oxidative addition PtCl2(CO)2(g) + HF(g) → PtHCl2F(CO)2(g) by transition-state theory with Eckart tunneling on ωB97M-V//ωB97X-D3(BJ) (remark: this method missed its lab check on rates; a far lower saddle may exist; may be far slower at low pressure) → log10 of the rate constant in cm³ molecule⁻¹ s⁻¹ (100 °C, high-pressure limit) -54.7, log10 of the rate constant in cm³ molecule⁻¹ s⁻¹ (200 °C, high-pressure limit) -45.9, log10 of the rate constant in cm³ molecule⁻¹ s⁻¹ (300 °C, high-pressure limit) -40.1, log10 of the rate constant in cm³ molecule⁻¹ s⁻¹ (400 °C, high-pressure limit) -36.0
gas-phase ligand exchange Mo((CH3)3CN)2Cl2 + SiH3N(CH3)2 → Mo((CH3)3CN)2(N(CH3)2)Cl + SiH3Cl by transition-state theory with Eckart tunneling on PBE0-D3(BJ)//ωB97X-D3(BJ) (remark: not checked against measurements) → log10 of the rate constant in cm³ molecule⁻¹ s⁻¹ (100 °C, high-pressure limit) -18.2, log10 of the rate constant in cm³ molecule⁻¹ s⁻¹ (200 °C, high-pressure limit) -17.8, log10 of the rate constant in cm³ molecule⁻¹ s⁻¹ (300 °C, high-pressure limit) -17.5, log10 of the rate constant in cm³ molecule⁻¹ s⁻¹ (400 °C, high-pressure limit) -17.3
homogeneous gas-phase protolytic reaction between TaCl4F and HF producing TaCl3F2 and HCl by transition-state theory with Eckart tunneling on CCSD(T)//ωB97X-D3(BJ) (remark: the same calculation in ωB97M-V missed its lab check on rates; overstated, as the saddle lies below the reactants; its basis overbinds saddles with such heavy atoms, so the barrier is probably too low) → log10 of the rate constant in cm³ molecule⁻¹ s⁻¹ (100 °C, high-pressure limit) -13.0, log10 of the rate constant in cm³ molecule⁻¹ s⁻¹ (200 °C, high-pressure limit) -12.9, log10 of the rate constant in cm³ molecule⁻¹ s⁻¹ (300 °C, high-pressure limit) -12.9, log10 of the rate constant in cm³ molecule⁻¹ s⁻¹ (400 °C, high-pressure limit) -12.8
gas-phase ligand-exchange reaction ScBr3 + SiCl4 → ScBr2Cl + SiBrCl3 by transition-state theory with Eckart tunneling on ωB97M-V//ωB97X-D3(BJ) (remark: not checked against measurements) → log10 of the rate constant in cm³ molecule⁻¹ s⁻¹ (100 °C, high-pressure limit) -21.2, log10 of the rate constant in cm³ molecule⁻¹ s⁻¹ (200 °C, high-pressure limit) -19.9, log10 of the rate constant in cm³ molecule⁻¹ s⁻¹ (300 °C, high-pressure limit) -19.0, log10 of the rate constant in cm³ molecule⁻¹ s⁻¹ (400 °C, high-pressure limit) -18.3
the gas-phase reaction HN(CH3)2 + SiCl(OSiH3)3 → HCl + Si(OSiH3)3(N(CH3)2), second reactant: a molecular model of a chloride; surface modeled: silica by transition-state theory with Eckart tunneling on r²SCAN-D4//ωB97X-D3(BJ) (remark: not checked against measurements; overstated, as the saddle lies below the reactants) → log10 of the rate constant in cm³ molecule⁻¹ s⁻¹ (100 °C, high-pressure limit) -18.1, log10 of the rate constant in cm³ molecule⁻¹ s⁻¹ (200 °C, high-pressure limit) -17.7, log10 of the rate constant in cm³ molecule⁻¹ s⁻¹ (300 °C, high-pressure limit) -17.4, log10 of the rate constant in cm³ molecule⁻¹ s⁻¹ (400 °C, high-pressure limit) -17.2
gas-phase abstraction Ti(N(CH3)2)2Cl2 + NH2 → Ti(CH3NCH2)(N(CH3)2)Cl2 + NH3 by transition-state theory with Eckart tunneling on PW6B95-D3(BJ)//ωB97X-D3(BJ) (remark: not checked against measurements) → log10 of the rate constant in cm³ molecule⁻¹ s⁻¹ (100 °C, high-pressure limit) -14.3, log10 of the rate constant in cm³ molecule⁻¹ s⁻¹ (200 °C, high-pressure limit) -14.3, log10 of the rate constant in cm³ molecule⁻¹ s⁻¹ (300 °C, high-pressure limit) -14.3, log10 of the rate constant in cm³ molecule⁻¹ s⁻¹ (400 °C, high-pressure limit) -14.2
the gas-phase ligand exchange Rh(hfac)(CO)2 + SiH2Cl2 → RhH(CO)2 + SiHCl2OC(CF3)(CHC(CF3)(O)), hfac: hexafluoroacetylacetonate by transition-state theory with Eckart tunneling on ωB97M-V//ωB97X-D3(BJ) (remark: not checked against measurements) → log10 of the rate constant in cm³ molecule⁻¹ s⁻¹ (100 °C, high-pressure limit) -27.2, log10 of the rate constant in cm³ molecule⁻¹ s⁻¹ (200 °C, high-pressure limit) -24.8, log10 of the rate constant in cm³ molecule⁻¹ s⁻¹ (300 °C, high-pressure limit) -23.3, log10 of the rate constant in cm³ molecule⁻¹ s⁻¹ (400 °C, high-pressure limit) -22.1
the gas-phase abstraction CuCl + GeH3 → Cu + GeH3Cl by transition-state theory with Eckart tunneling on PW6B95-D3(BJ)//ωB97X-D3(BJ) (remark: not checked against measurements; overstated, as the saddle lies below the reactants) → log10 of the rate constant in cm³ molecule⁻¹ s⁻¹ (100 °C, high-pressure limit) -9.5, log10 of the rate constant in cm³ molecule⁻¹ s⁻¹ (200 °C, high-pressure limit) -9.4, log10 of the rate constant in cm³ molecule⁻¹ s⁻¹ (300 °C, high-pressure limit) -9.4, log10 of the rate constant in cm³ molecule⁻¹ s⁻¹ (400 °C, high-pressure limit) -9.6